Relaxed structures from a DFT study of S substituting for Ni at the coincidence interface of Si-terminated NiSi2(111) with Ta-terminated WC-type TaN(0001)

They can include metastable forms and reference structures, such as a clean host or a free molecule. Learned potentials proposed many of the starting structures, and made any amorphous part.

A periodic cell (N36Ni34SSi70Ta48), relaxed in r2SCAN with the first 45 atoms held:
189
Lattice="9.52 3.2978 0 -7.616 6.5957 0 0 0 26.9676" pbc="T T T"
Si 3.81 4.396 0.139
N -1.902 5.495 21.661
N 4.791 1.666 21.769
N 1.925 2.19 21.811
N -0.964 2.732 21.757
N 6.663 3.867 21.811
N 0.955 4.912 21.769
N -4.764 6.065 21.757
N -7.614 6.595 21.839
N 5.684 6.611 21.769
N 2.842 7.132 21.811
N 0.023 7.69 21.757
N 3.81 4.396 21.869
Ta -2.245 3.911 23.131
Ta -0.358 5.991 23.131
Ta -3.103 6.585 23.131
Ta 6.404 2.234 23.228
Ta 0.64 3.231 23.228
Ta 4.386 7.724 23.228
Ta -1.256 1.156 23.312
Ta -5.983 7.106 23.312
Ta 1.533 8.225 23.312
Ta 3.572 2.708 23.351
Ta 5.392 5.034 23.351
Ta 2.467 5.447 23.351
Si -1.953 3.098 25.421
Si 5.538 3.337 25.393
Si 2.029 3.43 25.393
Si 3.864 6.422 25.393
Si -7.614 6.595 25.382
Si -3.953 6.738 25.421
Si 0.2 6.65 25.421
Ni -1.902 5.495 25.767
Ni 0.037 2.178 26.053
Ni -5.744 5.476 26.053
Ni 0.002 8.833 26.053
Ni 3.757 2.24 26.371
Ni 5.704 5.428 26.371
Ni 1.97 5.52 26.371
Si -3.798 4.416 26.811
Si -0.019 4.393 26.811
Si -1.889 7.677 26.811
Si 1.878 1.098 26.934
Si 7.633 4.372 26.934
Si 1.92 7.719 26.934
Si -1.916 5.503 1.287
Si -0.015 2.204 1.432
Si -5.733 5.509 1.432
Si -0.011 8.802 1.43
Si 3.784 2.225 1.622
Si 1.907 5.503 1.62
Si 5.682 5.493 1.621
Ni -0.061 4.391 2.226
Ni -3.821 4.46 2.22
Ni -1.88 7.671 2.215
Ni 1.851 1.088 2.292
Ni 7.633 4.39 2.291
Ni 1.88 7.743 2.292
Ni 3.79 4.41 2.439
Si -1.946 3.315 3.022
Si 5.714 3.282 3.04
Si -3.813 6.628 3.029
Si -0.013 6.588 3.038
Si 3.795 6.641 3.047
Si 1.855 3.302 3.051
Si 9.498 3.309 3.095
Si 1.853 1.112 4.61
Si -0.066 4.404 4.571
Si 7.588 4.411 4.608
Si -3.845 4.463 4.565
Si -1.909 7.692 4.56
Si 1.858 7.728 4.613
Si 3.769 4.422 4.682
Ni -1.988 3.324 5.347
Ni 5.682 3.291 5.343
Ni 1.848 3.317 5.361
Ni 9.474 3.318 5.427
Ni -0.025 6.582 5.379
Ni 3.778 6.65 5.356
Ni -3.829 6.663 5.358
Si -0.066 2.25 6.108
Si -5.72 5.537 6.128
Si 5.654 5.5 6.131
Si -0.06 8.792 6.138
Si 3.764 2.244 6.177
Si -1.957 5.521 6.168
Si 1.883 5.517 6.155
Si -1.998 3.346 7.693
Si 5.635 3.29 7.682
Si 9.457 3.328 7.717
Si 1.853 3.357 7.694
Si -0.087 6.603 7.73
Si 3.784 6.631 7.689
Si -3.834 6.653 7.711
Ni -0.055 2.279 8.37
Ni -5.731 5.516 8.406
Ni 5.623 5.465 8.425
Ni -0.113 8.813 8.425
Ni 3.745 2.274 8.513
Ni -1.991 5.517 8.474
Ni 1.877 5.526 8.463
Si 1.844 1.116 9.141
Si 1.831 7.761 9.118
Si 7.573 4.451 9.153
Si -0.097 4.502 9.341
Si -3.839 4.392 9.405
Si 3.746 4.452 9.37
Si -2.003 7.67 9.415
Si 0.016 2.282 10.614
Si -5.674 5.507 10.741
Si -0.132 8.919 10.726
Si 1.835 5.613 10.785
Si 5.666 5.574 10.782
Si 3.752 2.327 10.878
Ni 1.816 7.907 11.335
Ni 1.81 1.157 11.377
Ni 7.647 4.496 11.403
Ni 0.065 4.504 11.653
Ni 3.712 4.553 11.77
Ni -2.026 7.892 11.788
Si -0.032 0.099 12.32
Si -4.161 6.642 12.333
Si 1.878 3.249 12.384
Si 5.782 3.512 12.397
Si 0.083 7.087 12.428
Si -1.811 5.601 12.468
Si 3.25 6.764 12.524
Si -1.13 2.905 12.632
S -3.784 3.343 12.933
Ta 1.629 0.593 14.435
Ta 1.617 8.189 14.422
Ta 3.54 2.762 14.545
Ta 8.242 4.362 14.493
Ta 0.627 3.292 14.613
Ta -5.073 4.458 14.601
Ta 5.368 4.923 14.59
Ta 2.526 5.402 14.581
Ta -3.112 6.638 14.609
Ta -1.254 8.752 14.56
Ta -2.239 3.887 14.657
Ta -0.264 5.991 14.654
N -7.602 6.591 15.933
N 4.778 1.665 16.047
N 1.931 2.199 16.003
N -0.963 2.727 16.038
N 6.662 3.829 16.007
N -4.749 6.076 16.02
N 2.873 7.127 15.995
N 0.042 7.681 16.012
N 3.808 4.376 16.051
N 0.979 4.928 16.083
N -1.887 5.502 16.086
N 5.705 6.589 16.061
Ta 8.258 4.383 17.439
Ta -6.025 7.145 17.431
Ta 1.605 8.244 17.429
Ta 3.499 2.743 17.471
Ta 0.643 3.283 17.474
Ta -2.218 3.837 17.482
Ta -5.076 4.399 17.466
Ta 5.4 4.936 17.476
Ta 2.553 5.49 17.479
Ta -0.298 6.044 17.48
Ta -3.167 6.601 17.468
Ta -1.251 8.792 17.459
N 4.77 1.659 18.905
N 1.915 2.188 18.909
N -0.944 2.728 18.903
N 6.674 3.847 18.91
N 3.815 4.392 18.929
N 0.971 4.935 18.914
N -1.898 5.496 18.893
N -4.766 6.052 18.896
N -7.608 6.592 18.895
N 5.705 6.587 18.908
N 2.856 7.143 18.909
N 0.021 7.702 18.896
Ta -2.225 3.836 20.321
Ta -0.3 6.043 20.321
Ta -3.173 6.605 20.318
Ta 1.588 0.551 20.362
Ta 6.361 2.208 20.351
Ta 3.5 2.751 20.384
Ta 0.645 3.281 20.355
Ta 8.254 4.389 20.364
Ta 5.391 4.945 20.386
Ta 2.546 5.487 20.387
Ta 4.432 7.696 20.352
Ta 1.596 8.244 20.362

A periodic cell (N36Ni34SSi70Ta48), relaxed in r2SCAN with the first 45 atoms held:
189
Lattice="9.52 3.2978 0 -7.616 6.5957 0 0 0 26.9676" pbc="T T T"
Si 3.81 4.396 0.139
N -1.902 5.495 21.661
N 4.791 1.666 21.769
N 1.925 2.19 21.811
N -0.964 2.732 21.757
N 6.663 3.867 21.811
N 0.955 4.912 21.769
N -4.764 6.065 21.757
N -7.614 6.595 21.839
N 5.684 6.611 21.769
N 2.842 7.132 21.811
N 0.023 7.69 21.757
N 3.81 4.396 21.869
Ta -2.245 3.911 23.131
Ta -0.358 5.991 23.131
Ta -3.103 6.585 23.131
Ta 6.404 2.234 23.228
Ta 0.64 3.231 23.228
Ta 4.386 7.724 23.228
Ta -1.256 1.156 23.312
Ta -5.983 7.106 23.312
Ta 1.533 8.225 23.312
Ta 3.572 2.708 23.351
Ta 5.392 5.034 23.351
Ta 2.467 5.447 23.351
Si -1.953 3.098 25.421
Si 5.538 3.337 25.393
Si 2.029 3.43 25.393
Si 3.864 6.422 25.393
Si -7.614 6.595 25.382
Si -3.953 6.738 25.421
Si 0.2 6.65 25.421
Ni -1.902 5.495 25.767
Ni 0.037 2.178 26.053
Ni -5.744 5.476 26.053
Ni 0.002 8.833 26.053
Ni 3.757 2.24 26.371
Ni 5.704 5.428 26.371
Ni 1.97 5.52 26.371
Si -3.798 4.416 26.811
Si -0.019 4.393 26.811
Si -1.889 7.677 26.811
Si 1.878 1.098 26.934
Si 7.633 4.372 26.934
Si 1.92 7.719 26.934
Si -1.903 5.495 1.279
Si 0 2.193 1.425
Si -5.714 5.497 1.425
Si 0.005 8.793 1.425
Si 3.799 2.214 1.618
Si 1.926 5.493 1.618
Si 5.702 5.476 1.618
Ni -3.797 4.443 2.204
Ni -0.044 4.379 2.206
Ni -1.865 7.661 2.206
Ni 1.869 1.072 2.285
Ni 7.657 4.376 2.285
Ni 1.902 7.736 2.285
Ni 3.81 4.394 2.436
Si -1.921 3.3 3.012
Si 1.871 3.287 3.032
Si 5.74 3.27 3.03
Si -3.793 6.608 3.011
Si 0.008 6.575 3.012
Si 3.821 6.629 3.03
Si -7.614 6.593 3.096
Si -3.802 4.428 4.544
Si -0.028 4.383 4.545
Si -1.877 7.674 4.545
Si 1.893 1.085 4.6
Si 7.635 4.39 4.599
Si 1.901 7.71 4.599
Si 3.809 4.395 4.676
Ni -1.936 3.297 5.33
Ni 1.875 3.29 5.33
Ni 5.734 3.274 5.33
Ni -3.789 6.623 5.33
Ni 0.017 6.565 5.331
Ni 3.819 6.623 5.328
Ni 1.905 9.891 5.432
Si -0.019 2.228 6.117
Si 3.807 2.216 6.122
Si -5.673 5.496 6.118
Si -1.902 5.494 6.139
Si 1.924 5.488 6.121
Si 5.698 5.483 6.122
Si -0.016 8.759 6.119
Si -1.919 3.328 7.672
Si 1.895 3.32 7.664
Si 5.7 3.275 7.664
Si -7.614 6.593 7.717
Si -3.769 6.592 7.673
Si -0.017 6.563 7.673
Si 3.837 6.592 7.663
Ni 3.808 2.228 8.408
Ni -0.007 2.25 8.396
Ni -5.658 5.475 8.398
Ni -1.901 5.494 8.444
Ni 1.936 5.482 8.406
Ni 5.69 5.477 8.409
Ni -0.041 8.758 8.4
Si 1.918 1.09 9.107
Si 7.62 4.41 9.11
Si 1.893 7.687 9.108
Si -3.719 4.375 9.387
Si -0.022 4.479 9.383
Si -1.963 7.628 9.387
Si 3.811 4.395 9.527
Si 0.054 2.242 10.667
Si 3.77 2.2 10.73
Si -5.694 5.422 10.671
Si 1.93 5.526 10.727
Si 5.731 5.457 10.731
Si -0.069 8.811 10.672
Ni 1.86 1.001 11.348
Ni 1.846 7.778 11.35
Ni 7.724 4.4 11.35
Ni -3.917 4.189 11.764
Ni 0.235 4.398 11.757
Ni -2.03 7.885 11.766
Si 1.906 9.89 12.301
Si 1.834 2.913 12.441
Si -1.493 3.018 12.44
Si 6.071 3.424 12.436
Si -1.898 5.49 12.439
Si -4.242 6.383 12.433
Si 3.516 6.841 12.441
Si 0.037 7.084 12.441
S 3.804 4.397 12.864
Ta 1.606 0.595 14.442
Ta 8.205 4.386 14.443
Ta 1.621 8.205 14.442
Ta 3.506 2.728 14.642
Ta 0.577 3.329 14.591
Ta -2.287 3.864 14.63
Ta -5.017 4.432 14.59
Ta 5.407 4.966 14.641
Ta 2.515 5.494 14.643
Ta -0.298 5.978 14.632
Ta -3.121 6.643 14.63
Ta -1.265 8.726 14.589
N -7.614 6.594 15.925
N 1.893 2.212 16.012
N -0.979 2.725 16.023
N 6.66 3.828 16.012
N -4.763 6.081 16.023
N 2.878 7.148 16.013
N 0.035 7.68 16.023
N 4.763 1.662 16.084
N 3.81 4.396 16.061
N 0.966 4.937 16.086
N -1.902 5.495 16.086
N 5.701 6.588 16.085
Ta 1.58 0.553 17.434
Ta 8.253 4.386 17.434
Ta 1.597 8.249 17.434
Ta 3.488 2.749 17.494
Ta 0.63 3.288 17.471
Ta -2.223 3.84 17.48
Ta -5.08 4.406 17.47
Ta 5.396 4.941 17.493
Ta 2.545 5.498 17.494
Ta -0.309 6.045 17.48
Ta -3.175 6.601 17.48
Ta -1.257 8.792 17.47
N 4.766 1.66 18.916
N 1.905 2.191 18.915
N -0.949 2.73 18.901
N 6.672 3.849 18.914
N 3.81 4.396 18.938
N 0.963 4.936 18.917
N -1.902 5.495 18.896
N -4.773 6.053 18.901
N -7.614 6.595 18.895
N 5.701 6.591 18.916
N 2.852 7.149 18.914
N 0.016 7.703 18.9
Ta -2.227 3.837 20.322
Ta -0.303 6.044 20.322
Ta -3.176 6.606 20.322
Ta 1.584 0.552 20.365
Ta 6.359 2.209 20.356
Ta 3.497 2.752 20.392
Ta 0.641 3.282 20.356
Ta 8.252 4.391 20.364
Ta 5.39 4.947 20.392
Ta 2.543 5.489 20.392
Ta 4.43 7.697 20.356
Ta 1.594 8.246 20.365

A periodic cell (N36Ni34SSi70Ta48), relaxed in r2SCAN with the first 45 atoms held:
189
Lattice="9.52 3.2978 0 -7.616 6.5957 0 0 0 26.9676" pbc="T T T"
Si 3.81 4.396 0.139
N -1.902 5.495 21.661
N 4.791 1.666 21.769
N 1.925 2.19 21.811
N -0.964 2.732 21.757
N 6.663 3.867 21.811
N 0.955 4.912 21.769
N -4.764 6.065 21.757
N -7.614 6.595 21.839
N 5.684 6.611 21.769
N 2.842 7.132 21.811
N 0.023 7.69 21.757
N 3.81 4.396 21.869
Ta -2.245 3.911 23.131
Ta -0.358 5.991 23.131
Ta -3.103 6.585 23.131
Ta 6.404 2.234 23.228
Ta 0.64 3.231 23.228
Ta 4.386 7.724 23.228
Ta -1.256 1.156 23.312
Ta -5.983 7.106 23.312
Ta 1.533 8.225 23.312
Ta 3.572 2.708 23.351
Ta 5.392 5.034 23.351
Ta 2.467 5.447 23.351
Si -1.953 3.098 25.421
Si 5.538 3.337 25.393
Si 2.029 3.43 25.393
Si 3.864 6.422 25.393
Si -7.614 6.595 25.382
Si -3.953 6.738 25.421
Si 0.2 6.65 25.421
Ni -1.902 5.495 25.767
Ni 0.037 2.178 26.053
Ni -5.744 5.476 26.053
Ni 0.002 8.833 26.053
Ni 3.757 2.24 26.371
Ni 5.704 5.428 26.371
Ni 1.97 5.52 26.371
Si -3.798 4.416 26.811
Si -0.019 4.393 26.811
Si -1.889 7.677 26.811
Si 1.878 1.098 26.934
Si 7.633 4.372 26.934
Si 1.92 7.719 26.934
Si -1.925 5.479 1.288
Si -0.021 2.176 1.429
Si -5.735 5.485 1.434
Si -0.02 8.776 1.426
Si 3.771 2.198 1.621
Si 1.898 5.477 1.618
Si 5.668 5.456 1.627
Ni -3.828 4.421 2.219
Ni -0.067 4.358 2.209
Ni -1.896 7.643 2.214
Ni 1.843 1.061 2.297
Ni 7.628 4.353 2.283
Ni 1.875 7.721 2.292
Ni 3.763 4.37 2.453
Si -1.948 3.273 3.015
Si 5.704 3.251 3.036
Si -3.827 6.587 3.025
Si -0.022 6.552 3.017
Si 3.783 6.606 3.047
Si 1.83 3.264 3.078
Si 1.875 9.875 3.109
Si 1.841 1.053 4.622
Si -0.086 4.346 4.555
Si -3.857 4.387 4.562
Si 7.586 4.351 4.599
Si -1.93 7.642 4.555
Si 1.848 7.68 4.612
Si 3.729 4.353 4.7
Ni -1.986 3.247 5.325
Ni 5.669 3.248 5.336
Ni -0.042 6.529 5.336
Ni 1.788 3.247 5.418
Ni -3.838 6.582 5.351
Ni 3.754 6.578 5.354
Ni 1.856 9.865 5.452
Si 3.75 2.175 6.126
Si -1.955 5.433 6.141
Si -5.736 5.458 6.14
Si 5.649 5.452 6.134
Si -0.073 8.728 6.116
Si -0.117 2.172 6.218
Si 1.846 5.46 6.162
Si -2.003 3.246 7.682
Si 5.628 3.241 7.666
Si -3.837 6.537 7.689
Si -0.096 6.509 7.683
Si 3.742 6.54 7.685
Si 1.816 9.835 7.749
Si 1.748 3.268 7.762
Ni 3.715 2.183 8.411
Ni -5.722 5.4 8.424
Ni -1.969 5.404 8.431
Ni 5.611 5.432 8.426
Ni -0.135 8.708 8.376
Ni 1.817 5.462 8.479
Ni -0.161 2.149 8.567
Si 1.814 1.014 9.125
Si 1.797 7.685 9.152
Si 3.708 4.376 9.276
Si -2.004 7.544 9.286
Si -3.786 4.329 9.402
Si 7.463 4.312 9.375
Si -0.112 4.418 9.465
Si 3.689 2.114 10.658
Si -5.685 5.379 10.718
Si 5.657 5.461 10.748
Si -0.134 8.811 10.678
Si 1.809 5.578 10.83
Si -0.042 2.195 10.863
Ni 1.831 1.006 11.367
Ni 1.834 7.871 11.383
Ni 3.679 4.504 11.581
Ni -2.056 7.607 11.591
Ni -3.834 4.163 11.858
Ni 0.162 4.412 11.902
Si -1.747 2.943 12.261
Si 0.077 0.029 12.391
Si -1.885 5.461 12.435
Si -4.21 6.399 12.373
Si 3.524 6.695 12.443
Si 0.097 6.948 12.359
Si 2.042 3.006 12.476
Si 4.756 2.814 12.65
S 6.745 3.875 12.802
Ta 1.662 8.187 14.406
Ta 1.653 0.587 14.46
Ta -1.244 1.115 14.535
Ta 0.617 3.315 14.592
Ta -2.247 3.868 14.592
Ta -5.003 4.429 14.567
Ta 5.367 4.979 14.572
Ta 2.549 5.459 14.569
Ta -0.281 5.984 14.617
Ta -3.103 6.653 14.6
Ta -1.214 8.764 14.575
Ta 3.47 2.8 14.699
N -7.581 6.59 15.942
N 1.883 2.208 16.05
N -0.961 2.745 16.03
N -3.803 3.295 16.048
N 6.663 3.85 16.012
N -4.737 6.085 16.011
N 2.883 7.136 15.979
N 0.041 7.688 16.007
N 4.79 1.677 16.058
N 3.832 4.433 16.071
N 0.974 4.935 16.065
N -1.898 5.501 16.06
Ta 1.592 0.554 17.44
Ta -1.257 1.094 17.447
Ta 1.61 8.249 17.423
Ta 3.5 2.76 17.502
Ta 0.64 3.296 17.476
Ta -2.215 3.847 17.465
Ta -5.069 4.408 17.454
Ta 5.408 4.954 17.479
Ta 2.554 5.507 17.477
Ta -0.299 6.05 17.466
Ta -3.162 6.607 17.465
Ta -1.244 8.801 17.462
N 4.775 1.663 18.91
N 1.913 2.195 18.918
N -0.945 2.737 18.901
N 6.677 3.855 18.91
N 3.818 4.404 18.936
N 0.971 4.944 18.91
N -1.895 5.5 18.886
N -4.762 6.054 18.895
N -7.606 6.595 18.898
N 5.709 6.597 18.906
N 2.86 7.151 18.905
N 0.024 7.706 18.894
Ta -2.224 3.84 20.317
Ta -0.3 6.046 20.317
Ta -3.171 6.608 20.317
Ta 4.434 7.699 20.35
Ta 1.589 0.553 20.365
Ta -1.265 1.095 20.365
Ta 6.363 2.211 20.352
Ta 3.502 2.756 20.391
Ta 0.645 3.286 20.356
Ta 5.393 4.95 20.387
Ta 2.546 5.492 20.387
Ta 1.598 8.246 20.361

A slab (N36Ni34SSi70Ta48), relaxed in r2SCAN with the first 45 atoms held:
189
Lattice="9.52 3.2978 0 -7.616 6.5957 0 0 0 37.73" pbc="T T F"
N -1.901 5.497 13.609
N 4.792 1.668 13.718
N -0.963 2.733 13.705
N 0.956 4.913 13.718
N -4.764 6.067 13.705
N 5.685 6.612 13.718
N 0.023 7.691 13.705
N 0.003 0 13.788
N 1.926 2.192 13.76
N 6.664 3.868 13.76
N 3.811 4.398 13.818
N 2.843 7.133 13.76
Ta -2.244 3.912 15.079
Ta -0.357 5.992 15.079
Ta -3.102 6.586 15.079
Ta 6.405 2.235 15.177
Ta 0.641 3.232 15.177
Ta 4.386 7.726 15.177
Ta -1.255 1.158 15.26
Ta 3.573 2.709 15.299
Ta 5.392 5.036 15.299
Ta 2.468 5.448 15.299
Ta -5.982 7.107 15.26
Ta 1.534 8.226 15.26
Si 0.003 0 17.331
Si 5.538 3.339 17.341
Si 2.03 3.431 17.341
Si 3.864 6.423 17.341
Si -1.952 3.1 17.37
Si -3.952 6.74 17.37
Si 0.2 6.652 17.37
Ni -1.901 5.497 17.716
Ni 0.037 2.179 18.001
Ni -5.744 5.477 18.001
Ni 0.003 8.835 18.001
Ni 3.757 2.242 18.319
Ni 5.705 5.429 18.319
Ni 1.97 5.522 18.319
Si -3.797 4.417 18.76
Si -0.018 4.395 18.76
Si -1.888 7.679 18.76
Si 1.878 1.1 18.882
Si 7.633 4.373 18.882
Si 1.921 7.72 18.882
Si 3.811 4.398 19.055
S -3.812 3.307 4.733
Ta 1.579 0.558 6.514
Ta -1.255 1.089 6.517
Ta 3.493 2.74 6.516
Ta 0.65 3.304 6.511
Ta -2.17 3.864 6.48
Ta -5.115 4.432 6.487
Ta 5.388 4.898 6.492
Ta 2.529 5.493 6.518
Ta -0.301 6.05 6.504
Ta -3.169 6.615 6.506
Ta 1.583 8.256 6.514
Ta -1.27 8.787 6.511
N -3.808 3.298 7.931
N -0.005 0.008 7.984
N 1.909 2.2 7.987
N -0.94 2.747 7.979
N 6.668 3.843 7.984
N 3.807 4.392 7.987
N 0.968 4.95 7.979
N -1.895 5.503 7.97
N -4.764 6.055 7.979
N 2.85 7.148 7.985
N 0.004 7.699 7.982
N -2.855 8.24 7.978
Ta 1.586 0.552 9.406
Ta -1.27 1.102 9.403
Ta 6.349 2.201 9.4
Ta 3.495 2.749 9.41
Ta 0.641 3.299 9.4
Ta -2.22 3.847 9.374
Ta -5.077 4.398 9.387
Ta 5.396 4.948 9.396
Ta 2.547 5.498 9.407
Ta -0.31 6.047 9.387
Ta -3.172 6.595 9.384
Ta 1.59 8.249 9.406
N 4.764 1.658 10.846
N -0.949 2.744 10.842
N 0.965 4.943 10.846
N -1.901 5.496 10.818
N -4.764 6.048 10.842
N 5.706 6.594 10.836
N 0.008 7.701 10.843
N 0.001 0.003 10.863
N 1.912 2.198 10.859
N 6.664 3.855 10.858
N 3.813 4.399 10.868
N 2.857 7.144 10.858
Ta 1.588 0.554 12.316
Ta 6.357 2.21 12.296
Ta 3.5 2.755 12.329
Ta 0.643 3.287 12.296
Ta -2.226 3.841 12.254
Ta 8.25 4.395 12.315
Ta 5.39 4.95 12.325
Ta 2.544 5.49 12.328
Ta -0.304 6.044 12.257
Ta -3.173 6.606 12.257
Ta 4.433 7.697 12.293
Ta 1.594 8.245 12.316
Si -1.898 5.498 20.215
Si 0.004 2.197 20.357
Si -5.708 5.5 20.357
Si 0.008 8.795 20.356
Si 3.806 2.222 20.545
Si 1.933 5.495 20.546
Si 5.703 5.478 20.545
Ni -3.795 4.44 21.145
Ni -0.034 4.383 21.149
Ni -1.864 7.669 21.149
Ni 1.877 1.081 21.218
Ni 7.655 4.378 21.22
Ni 1.907 7.735 21.221
Ni 3.812 4.397 21.386
Si 0.007 0.002 22.037
Si -1.914 3.301 21.965
Si 1.876 3.288 21.998
Si 5.742 3.275 21.999
Si -3.791 6.608 21.964
Si 0.011 6.58 21.97
Si 3.822 6.631 21.994
Si 1.901 1.089 23.547
Si -3.795 4.424 23.5
Si -0.016 4.39 23.505
Si -1.877 7.684 23.506
Si 3.814 4.401 23.641
Si 7.645 4.393 23.55
Si 1.904 7.715 23.551
Ni -1.915 3.298 24.302
Ni 1.879 3.29 24.33
Ni 5.741 3.285 24.332
Ni -3.79 6.615 24.301
Ni 0.012 6.579 24.315
Ni 3.82 6.633 24.32
Ni -7.601 6.598 24.378
Si -0.018 2.206 25.121
Si 3.811 2.204 25.1
Si -5.685 5.513 25.127
Si -1.906 5.493 25.102
Si 1.916 5.502 25.1
Si 5.713 5.505 25.106
Si 0.013 8.78 25.114
Si -1.906 3.304 26.642
Si -3.799 6.601 26.641
Si 1.897 3.299 26.665
Si 5.725 3.302 26.668
Si -7.601 6.596 26.691
Si -0.002 6.589 26.655
Si 3.818 6.613 26.655
Ni -0.005 2.205 27.442
Ni 3.811 2.207 27.421
Ni -1.915 5.49 27.435
Ni 1.91 5.502 27.42
Ni 5.715 5.515 27.438
Ni 0.008 8.786 27.431
Ni -5.68 5.499 27.46
Si 1.903 1.107 28.21
Si 0.001 4.409 28.205
Si 3.815 4.4 28.201
Si 7.609 4.396 28.206
Si -1.9 7.69 28.2
Si 1.92 7.704 28.205
Si -3.8 4.397 28.356
Si -0.014 2.201 29.812
Si 3.823 2.187 29.802
Si -5.584 5.443 29.848
Si -2.008 5.425 29.833
Si 1.918 5.513 29.801
Si 5.713 5.622 29.834
Si 0.008 8.79 29.789
Ni 1.914 1.096 30.484
Ni -0.006 4.403 30.479
Ni 3.82 4.409 30.477
Ni 7.585 4.404 30.482
Ni -1.892 7.658 30.476
Ni 1.941 7.722 30.48
Si -0.015 0.025 31.188
Si -1.946 3.329 31.215
Si 1.91 3.305 31.204
Si 5.707 3.265 31.185
Si -3.804 6.545 31.219
Si 0.041 6.608 31.189
Si 3.872 6.626 31.211
